MgAs2O6 [P-31m]
functional: AFQMC
E_coh: 4.537 eV atom⁻¹

HfZrV10 [C2/m]
functional: DFT (r2SCAN)
atomic volume: 14.8 Å3/atom

Cu2PtIn [I4/mmm]
functional: hybrid DFT (HSE06)
N(E) within ~0.2 eV of E_F: 0.267 states/eV per atom
Fermi-surface average of v_F: 12.79 10⁵ m/s

In4PAsSb2 [Pmm2], at 6 GPa
functional: MS1
atomic volume: 28.2 Å3/atom